Simulation summary

We ran DFT (r2SCAN) on CaTi2O5 [Pmmn] and found that its ∂Eg/∂p is 4.0 meV/GPa, its computed V(dE_g/dV) is -0.24 eV, its computed V(∂Eg^dir/∂V) is -0.24 eV and its bulk modulus is 58.5 GPa.